formula & symmetry & functional & remark & mixing enthalpy with respect to P41212 TeO$_{2}$ and P41212 SeO$_{2}$ [meV atom⁻¹] \\
\hline
TeSeO$_{4}$ & #20 & HSE06 & doubtful: it includes the strain energy of another functional's geometry & 11.75 \\